K$_{8}$Sr$_{4}$Hg$_{4}$BiSb$_{3}$As$_{4}$ (No. 6) by r2SCAN+rVV10 => E-modulus 42 GPa
Ti$_{5}$V$_{2}$O$_{13}$ (No. 2) by r2SCAN+U => atomic volume 10.5 Å^3/atom
(100)-oriented ZnBeS$_{2}$ surface (No. 115) by DFT (r2SCAN) => surface energy σ 0.58 J m⁻²
Na2CuSbTe4 (I-42m) by r2SCAN+rVV10 => calculated density 4.45 g/cc, E$_{compound}$ − E$_{competing}$ phases 179 meV per atom, cohesive energy of the solid 2.73 eV/atom, N(E$_{F}$) 0.10 per eV per atom